First-principles data

- amorphous Ga-Zn mixed oxide with a molar Ga-to-Zn ratio of 5:1, O atom (bonded to 2 Ga and 1 Zn; 3.21 Å from the defect) at an O vacancy with one H 2.1 Å away (charge -1; as H on metal; the missing O was bonded to 3 Ga; the metals nearest to the vacant site are Ga at 1.5 Å, Ga at 1.6 Å, Ga at 2.1 Å, Ga at 3.2 Å and Zn at 3.3 Å): r²SCAN (remark: not checked against measurements; a learned potential made the glass; metals trap two of the electrons; without the cell's charged background, about 0.2 eV higher per unit of positive charge; with the core hole its sign may differ) initial-state O 1s binding-energy shift (relative to its element's mean in the defect-free film) -0.34 eV, initial-state O 1s binding-energy shift (relative to the same atom without the defect) -0.02 eV
- amorphous indium gallium zinc oxide with an atomic ratio of In:Ga:Zn = 3:1:2, O atom (bonded to 2 In and 1 Zn; 2.55 Å from the defect) at an O vacancy (charge +2; the missing O was bonded to 2 In and 1 Zn; nearest metals Zn at 2.2 Å, In at 2.3 Å, In at 2.4 Å, Zn at 2.7 Å and In at 3.0 Å): r²SCAN (remark: not checked against measurements; a learned potential made the glass; includes a lasting rearrangement of the glass; without the cell's charged background, about 0.2 eV higher per unit of positive charge; with the core hole its sign may differ) initial-state O 1s binding-energy shift (relative to its element's mean in the defect-free film) -0.07 eV, initial-state O 1s binding-energy shift (relative to the same atom without the defect) 0.14 eV
- amorphous indium gallium zinc oxide with an atomic ratio of In:Ga:Zn = 2:1:2, O atom (bonded to 2 In, 1 Ga and 1 Zn; 2.26 Å from the defect) at an O vacancy (charge +2; the missing O was bonded to 2 In, 1 Ga and 1 Zn; nearest metals Ga at 1.6 Å, Zn at 1.9 Å, In at 2.5 Å, In at 2.7 Å and In at 3.3 Å): r²SCAN (remark: not checked against measurements; a learned potential made the glass; includes a lasting rearrangement of the glass; without the cell's charged background, about 0.2 eV higher per unit of positive charge; with the core hole its sign may differ) initial-state O 1s binding-energy shift (relative to its element's mean in the defect-free film) 0.42 eV, initial-state O 1s binding-energy shift (relative to the same atom without the defect) 0.28 eV
- amorphous Ga-Zn mixed oxide with a molar Ga-to-Zn ratio of 1:1, O atom (bonded to 3 Ga; 2.22 Å from the defect) at an O vacancy (charge 0; the missing O was bonded to 2 Ga and 1 Zn; nearest metals Ga at 1.4 Å, Zn at 1.9 Å, Ga at 2.0 Å, Ga at 3.3 Å and Ga at 3.4 Å): r²SCAN (remark: not checked against measurements; a learned potential made the glass; with the core hole its sign may differ) initial-state O 1s binding-energy shift (relative to its element's mean in the defect-free film) 0.64 eV, initial-state O 1s binding-energy shift (relative to the same atom without the defect) 0.36 eV
- amorphous In-Zn oxide (In:Zn = 1:1), O atom (bonded to 2 In and 1 Zn; 1.53 Å from the defect) at interstitial H (charge +1; as a hydroxyl; nearest metals In at 2.6 Å, Zn at 2.6 Å, In at 2.6 Å, In at 2.7 Å and In at 3.2 Å): r²SCAN (remark: not checked against measurements; a learned potential made the glass; without the cell's charged background, about 0.2 eV higher per unit of positive charge; with the core hole its sign may differ) initial-state O 1s binding-energy shift (relative to its element's mean in the defect-free film) 0.39 eV, initial-state O 1s binding-energy shift (relative to the same atom without the defect) 0.32 eV
- amorphous In-Ga oxide (In:Ga = 2:1), O atom (bonded to 3 Ga; 3.96 Å from the defect) at interstitial H (charge -1; as H on metal; nearest metals Ga at 1.6 Å, In at 2.5 Å, In at 2.8 Å, In at 3.0 Å and Ga at 3.2 Å): r²SCAN (remark: not checked against measurements; a learned potential made the glass; usually not the lowest form at this charge; without the cell's charged background, about 0.2 eV higher per unit of positive charge; with the core hole its sign may differ) initial-state O 1s binding-energy shift (relative to its element's mean in the defect-free film) 0.46 eV, initial-state O 1s binding-energy shift (relative to the same atom without the defect) 0.00 eV
- amorphous In-Ga-Zn oxide (In:Ga:Zn = 2:1:3), O atom (bonded to 1 In, 1 Ga and 2 Zn; 3.71 Å from the defect) at interstitial H (charge +1; as a hydroxyl; nearest metals Zn at 2.4 Å, Zn at 2.5 Å, In at 2.5 Å, Ga at 2.7 Å and In at 2.7 Å): r²SCAN (remark: not checked against measurements; a learned potential made the glass; includes a lasting rearrangement of the glass; without the cell's charged background, about 0.2 eV higher per unit of positive charge; with the core hole its sign may differ) initial-state O 1s binding-energy shift (relative to its element's mean in the defect-free film) 0.23 eV, initial-state O 1s binding-energy shift (relative to the same atom without the defect) 0.01 eV
- amorphous In-Ga mixed oxide with a molar In-to-Ga ratio of 3:1, O atom (bonded to 4 In; 3.17 Å from the defect) at interstitial H (charge -1; as a hydroxyl; nearest metals In at 2.3 Å, In at 2.4 Å, In at 2.7 Å, In at 2.9 Å and In at 2.9 Å): r²SCAN (remark: not checked against measurements; a learned potential made the glass; metals trap two of the electrons, and in HSE06 such forms are almost never as stable as charge +1; without the cell's charged background, about 0.2 eV higher per unit of positive charge; with the core hole its sign may differ) initial-state O 1s binding-energy shift (relative to its element's mean in the defect-free film) 0.34 eV, initial-state O 1s binding-energy shift (relative to the same atom without the defect) -0.13 eV
- amorphous In-Ga oxide (In:Ga = 1:5), O atom (bonded to 3 Ga; 3.97 Å from the defect) at an O vacancy holding two H (charge +2; as one H on metal and a hydroxyl; the missing O was bonded to 3 Ga; nearest metals Ga at 1.9 Å, Ga at 1.9 Å, Ga at 3.1 Å, Ga at 3.8 Å and Ga at 3.9 Å): r²SCAN (remark: not checked against measurements; a learned potential made the glass; without the cell's charged background, about 0.2 eV higher per unit of positive charge; with the core hole its sign may differ) initial-state O 1s binding-energy shift (relative to its element's mean in the defect-free film) 0.88 eV, initial-state O 1s binding-energy shift (relative to the same atom without the defect) 0.12 eV
- amorphous In-Zn mixed oxide with a molar In-to-Zn ratio of 5:1, O atom (bonded to 3 In; 3.71 Å from the defect) at an O vacancy holding one H (charge -1; as H on metal; the missing O was bonded to 3 In; nearest metals In at 1.7 Å, In at 1.9 Å, In at 2.3 Å, Zn at 3.0 Å and In at 3.8 Å): r²SCAN (remark: not checked against measurements; a learned potential made the glass; it may ionize in a larger cell; metals trap two of the electrons, and in HSE06 such forms are almost never as stable as charge +1; without the cell's charged background, about 0.2 eV higher per unit of positive charge; with the core hole its sign may differ) initial-state O 1s binding-energy shift (relative to its element's mean in the defect-free film) -0.14 eV, initial-state O 1s binding-energy shift (relative to the same atom without the defect) -0.31 eV
- amorphous Ga-Zn mixed oxide with a molar Ga-to-Zn ratio of 1:2, O atom (bonded to 1 Ga and 3 Zn; 3.66 Å from the defect) at an O vacancy with one H 3.9 Å away (charge -1; as H on metal; the missing O was bonded to 4 Zn; the metals nearest to the vacant site are Zn at 1.6 Å, Zn at 1.8 Å, Zn at 1.9 Å, Zn at 2.1 Å and Zn at 2.9 Å): r²SCAN (remark: not checked against measurements; a learned potential made the glass; it may ionize in a larger cell; metals trap two of the electrons, and in HSE06 such forms are almost never as stable as charge +1; without the cell's charged background, about 0.2 eV higher per unit of positive charge; with the core hole its sign may differ) initial-state O 1s binding-energy shift (relative to its element's mean in the defect-free film) 0.37 eV, initial-state O 1s binding-energy shift (relative to the same atom without the defect) -0.09 eV
- amorphous In-Ga mixed oxide with a molar In-to-Ga ratio of 1:1, O atom (neighbours Ga at 1.87 Å (which has 4 O), Ga at 2.00 Å (5 O), In at 2.11 Å (4 O), In at 2.56 Å (5 O)), quenched, defect-free, sample ID 5: r²SCAN (remark: not checked against measurements; a learned potential made the glass) initial-state O 1s binding-energy shift (relative to its element's mean in the defect-free film) 0.47 eV